DFT results

According to LDA, Sc2YLaO6 in P-3m1, No. 164 has a directional harmonic mean hole mass ⟨1/m_h*⟩⁻¹ of 1.506 mₑ.
At the rev-vdW-DF2 level, MoSeTe in P-3m1, No. 164 ((0001) plane strained biaxially by +1.2%) shows a directional harmonic mean hole mass ⟨1/m_h*⟩⁻¹ of 1.065 mₑ, a strain-induced change in total energy of 3.362 meV/atom and an average in-plane stress (tensile positive) of 2.034 GPa.
At the PBE level, ReTlS4 in I41/amd, No. 141 (under 1 GPa pressure) shows a directional harmonic mean hole mass ⟨1/m_h*⟩⁻¹ of 0.678 mₑ.
At the PBEsol level, zirconium carbide in P63mc, No. 186 ((0001) plane strained biaxially by -1%) shows a directional harmonic mean hole mass ⟨1/m_h*⟩⁻¹ of 1.083 mₑ, a strain-induced change in total energy of 1.495 meV/atom and an average in-plane stress (tensile positive) of -1.504 GPa.
At the mBJ level, RbAlSiO4 in P63 (on the lattice of KAlSiO4) (remark: doubtful) shows a directional harmonic mean hole mass ⟨1/m_h*⟩⁻¹ of 2.485 mₑ.
At the PBEsol level, cubic thallium(I) bromide in Pm-3m, No. 221 (constrained to the TlI lattice) shows a directional harmonic mean hole mass ⟨1/m_h*⟩⁻¹ of 0.471 mₑ. As measured, unstrained TlBr (cubic, Pm-3m) has a hole mass of 0.7 m_e (polaron).
At the GLLB-SC level, ZrSiC2 in P63mc, No. 186 ((0001) in-plane biaxial strain of -3%, no out-of-plane cell relaxation) shows a directional harmonic mean hole mass ⟨1/m_h*⟩⁻¹ of 0.659 mₑ.
At the PBE level, sodium tungstate in Cmcm, No. 63 shows a directional harmonic mean hole mass ⟨1/m_h*⟩⁻¹ of 4.140 mₑ.
According to PBEsol, ScPS4 in I-4 has a directional harmonic mean hole mass ⟨1/m_h*⟩⁻¹ of 0.816 mₑ.
According to PBEsol, GaIn5As2P4 in P1, No. 1 has a directional harmonic mean hole mass ⟨1/m_h*⟩⁻¹ of 0.097 mₑ.
According to PBE, Ga2B2N3P in Amm2 has a directional harmonic mean hole mass ⟨1/m_h*⟩⁻¹ of 0.535 mₑ.
At the RPBE level, AlScGa4In2Se12 in P1, No. 1 ((010) plane strained biaxially by +1.5%) shows a directional harmonic mean hole mass ⟨1/m_h*⟩⁻¹ of 0.695 mₑ.
According to PBE+D3(BJ), Ga8Te2Se5S in P3m1, No. 156 (-1% uniaxial strain parallel to [11-20]) has a directional harmonic mean hole mass ⟨1/m_h*⟩⁻¹ of 0.269 mₑ, a strain-induced change in total energy of 0.720 meV/atom and a stress along the uniaxial loading direction (positive for tension) of -0.830 GPa.
According to PBE, Cd5Se2Te3 in I-4m2 (at 4 GPa) has a directional harmonic mean hole mass ⟨1/m_h*⟩⁻¹ of 0.157 mₑ.
According to r²SCAN+D3(BJ), In8Se7S in Pm, No. 6 has a directional harmonic mean hole mass ⟨1/m_h*⟩⁻¹ of 0.241 mₑ.
According to PBE, CTi3O8 in P3m1, No. 156 has a directional harmonic mean hole mass ⟨1/m_h*⟩⁻¹ of 1.770 mₑ.